DFT results

| Crystal | Case | Theory | Remark | Highest zone-center phonon [cm-1] |
|---|---|---|---|---|
| fluorite-type Ga₂Pt | +3.38% shear strain between [110] and [001] | PET-OMat-S (machine-learned potential) | without LO-TO splitting | 152 |